We ran transition-state theory on HSE06-D3(BJ)//r²SCAN+rVV10 on the reaction Si-H* + Hf(NEtMe)4 → Si-NEtMe* + HfH(NEtMe)3 (Hf(NEtMe)4 = tetrakis(ethylmethylamido)hafnium) on α-cristobalite SiO2(101) with 4.9 Si-H per nm² (1.63 nm² cell, gas at 10 Pa) (remark: r2SCAN+rVV10 missed its lab check on sticking probabilities; an unconfirmed saddle; with estimated vibrations) and found that its Arrhenius activation energy of the reaction from the adsorbed state at 250 °C is 0.51 eV, its lg(k/s⁻¹) for the reaction starting from the adsorbed state, 250 °C is 3.8, its base-10 logarithm of the reverse rate coefficient in s⁻¹ at 250 °C is 11.3 and its log10 of the reactive uptake coefficient at 250 °C is -7.8.